Computed values

formula	space group	system	functional	remark	Ea for diffusion at constant cv [eV]
tetragonal Nb₄N₃	I4/mmm, No. 139	Sc diffusing by the vacancy mechanism, replacing niobium, with a niobium-site vacancy as its partner	PBEsol on r²SCAN geometries	the same calculation in r2SCAN missed its lab check	3.71
hexagonal NbB₂	P6/mmm, No. 191	Mn diffusing by the vacancy mechanism, replacing niobium, with a niobium-site vacancy as its partner	optB86b-vdW on r²SCAN geometries	the same calculation in r2SCAN missed its lab check; an upper bound	5.08